Task: estimate the r²SCAN+rVV10 on rescaled r²SCAN geometries result for the V_Al–C complex in AlTi₂N in P6₃/mmc, #194 (C with 3 Ti and 2 Al neighbors, incl. vacancy formation, μ_C from CH₄ with H₂ released, μ_Al from pure Al) (remark: not checked against measurements; a site further from the vacancy may bind it more).
Answer: solution energy (without zero-point energy) 5.06 eV and solution energy (with zero-point energy from r2SCAN) 4.47 eV